Calculated properties

formula	symmetry	system	theory	CBM depth below vacuum [eV]
monoclinic sodium azide (NaN3)	C2/m, No. 12	(100) face, 11.8 Å slab	LDA	1.8
tetragonal InScY2N4	I-4m2, No. 119	(100) face, 9.6 Å slab	r2SCAN	2.1